Calculated properties

| Compound | System | Method | Remark | ⁶⁷Zn quadrupole coupling constant (C_Q) [MHz] |
|---|---|---|---|---|
| low-density amorphous InGaZnO4 (5.53 g/cm³) | Zn atom (bonded to 4 O; 2.37 Å from the defect) at an O vacancy holding one H (charge -1; as H on metal; the missing O was bonded to 1 Ga and 2 Zn; nearest metals Ga at 1.6 Å, Zn at 2.4 Å, Zn at 2.8 Å, Zn at 3.3 Å and Ga at 3.3 Å) | HSE06 on r²SCAN geometries | such values missed their lab check; a learned potential made the glass; metals trap two of the electrons, and in HSE06 such forms are almost never as stable as charge +1 | 33.6 |